First-principles data

HSE06 ΔSCF on r2SCAN+rVV10 geometries gives a C atom (in C5H9N2, which has no bond to the surface; bonded to 3 H and N; one of 2 alike) of reacted 1,3-dimethylimidazol-2-ylidene (turned into C5H9N2 (with H from the slab, with no bond to the surface)) on amorphous SiO2 with a surface OH density of 4.1 nm⁻² (coverage 0.69 per nm²) (remark: not checked against measurements; one small patch, and a learned potential made the glass; the surface is metastable, as it has a lower form; other products may be lower) a core-level C 1s binding-energy shift (relative to C bonded to 3 H and N in gaseous IMe) of 0.48 eV.